DFT results

According to r2SCAN, KPdIrF7 in C2/c has a maximum local magnetic moment of 1.32 μ_B, a μ_0M_s of 0.00 T and an energy change from FM to the most stable non-FM ordering of -20 meV per magnetic atom.
According to r2SCAN+U+rVV10, W3Mo2Cl15 in C2/m has a maximum local magnetic moment of 2.13 μ_B, a μ_0M_s of 0.00 T and an energy change from FM to the most stable non-FM ordering of -34 meV per magnetic atom.